{"compound": "Si2N2O", "system": "recoiling Si atom, sinoite structure, axes c < b < a, bonded to 3 N and 1 O, 200-atom cell at 0 K, kicked along [-0.25 0.69 1], 46° from pointing at a bonded neighbour, on a line that passes 0.5 Å from the O atom 3.3 Å ahead, one trajectory after a recoil of 46.9 eV", "method": "r2SCAN molecular dynamics", "time of maximum E_pot [fs]": 58.8, "displacement of the primary knock-on atom from its lattice site at maximum potential energy [Å]": 2.99, "minimum N–N distance reached in the cell [Å]": 2.24, "minimum N–O distance reached in the cell [Å]": 1.32, "minimum N–Si distance reached in the cell [Å]": 1.36, "minimum O–O distance reached in the cell [Å]": 2.19}
{"compound": "WSe2", "system": "recoiling W atom, 2H polytype, bonded to 6 Se, 150-atom cell at 0 K, at r2SCAN+rVV10's lattice, kicked along [1 -0.71 -0.29 -0.73], 24° from pointing at a bonded neighbour, on a line that passes 1.0 Å from the Se atom 2.3 Å ahead, one trajectory after a recoil of 27.1 eV", "method": "r2SCAN molecular dynamics", "time of maximum E_pot [fs]": 171.0, "displacement of the primary knock-on atom from its lattice site at maximum potential energy [Å]": 3.79, "minimum Se–Se distance reached in the cell [Å]": 2.00, "minimum Se–W distance reached in the cell [Å]": 1.86, "minimum W–W distance reached in the cell [Å]": 2.30}
{"compound": "tungsten disulfide (WS2)", "system": "W primary knock-on atom (PKA), 2H stacking, CN = 6 (S), 150-atom cell, 0 K, cell parameters from r2SCAN+rVV10, launched about 3° from a bond line but away from the bonded atom, 42° off the nearest bond, 47° to c, miss distance 1.3 Å from the S atom 3.8 Å in front, one MD trajectory, 20.6 eV PKA", "method": "r2SCAN molecular dynamics", "time of maximum E_pot [fs]": 193.2, "displacement of the primary knock-on atom from its lattice site at maximum potential energy [Å]": 3.56, "minimum S–S distance reached in the cell [Å]": 2.47, "minimum S–W distance reached in the cell [Å]": 2.04, "minimum W–W distance reached in the cell [Å]": 2.47}
{"compound": "As2GaIn", "system": "As primary knock-on atom (PKA), zinc blende with CuAu ordering, recoil atom bonded to 2 Ga and 2 In, 144-atom cell, T = 0 K, recoil about 3° off [111], 70° away from the closest nearest-neighbour bond direction, passing 2.2 Å from the As atom 3.3 Å ahead, one MD trajectory, recoil energy 9.95 eV", "method": "r2SCAN molecular dynamics", "time of maximum E_pot [fs]": 210.8, "displacement of the primary knock-on atom from its lattice site at maximum potential energy [Å]": 3.49, "minimum As–As distance reached in the cell [Å]": 2.30, "minimum As–Ga distance reached in the cell [Å]": 2.34, "minimum As–In distance reached in the cell [Å]": 2.45, "minimum Ga–Ga distance reached in the cell [Å]": 3.70}